DFT results

Ti2PtPdSi2 (Pmn21, #31), +1.2% [001] uniaxial strain / r2SCAN / computed energy gap 0.00 eV
Ba3Zr2TiO9 (P4/mmm, #123), +0.5% [110] uniaxial strain / HSE06 / computed energy gap 3.24 eV
AlBN2 (P-4m2, #115) / GW (G₀W₀@PBE) / computed energy gap 4.46 eV
In6NP3Sb2 (P3m1, #156), -2.4% [1-100] uniaxial strain / LDA / computed energy gap 0.00 eV
Ba2SnPbO6 (P4/mmm, #123), P4/mmm-ordered, unlike-pair fraction 33% / HSE06 / computed energy gap 0.29 eV
MgAl2H8, nanosheet, +0.5% equibiaxial in-plane strain / HSE06 / computed energy gap 5.95 eV
InGaPSb (P3m1), +4.5% shear strain between [1-100] and [11-20] / PW91 / computed energy gap 0.00 eV
Rb2Cu2Cl3Br3 (Cm, #8), using the Cs2Cu2Cl3Br3 cell parameters / PBE / computed energy gap 0.00 eV
LiBeAs (P63/mmc) / PBEsol+D3 / computed energy gap 1.68 eV
KCdF3 (Pm-3m), on the lattice of KZnF3 / GW (G₀W₀@PBE) / computed energy gap 6.26 eV
WS2 (P63/mmc, #194), +1.2% isotropic strain within the (0001) plane / PBEsol0 / computed energy gap 2.08 eV; vs experiment: unstrained WS2 (layer-type, P63/mmc): band gap 1.35 eV
HfSiC2 (P63mc) / LAK / computed energy gap 1.58 eV
LaYSc2O6 (P-3m1, #164) / PBEsol / computed energy gap 3.25 eV
cubic LaAlO3, +3% [110] uniaxial strain / GW (G₀W₀@PBE) / computed energy gap 4.34 eV; vs experiment: unstrained LaAlO3 (perovskite): band gap 5.6 eV (d-state bandgap)
ScInCS (P3m1, #156) / LDA / computed energy gap 0.92 eV
antifluorite Li2Te (Fm-3m), +0.75% uniaxial strain along [001] / WC+SOC / computed energy gap 2.04 eV